Computed values

Pb3Zr2TiO9 (Cm, monoclinic) / HSE06 / electronic permittivity: 5.29 / refractive index: 2.30 / birefringence: 0.093 / reflectance below the gap: 0.155 / electronic polarisability: 29.8 Å³ per formula unit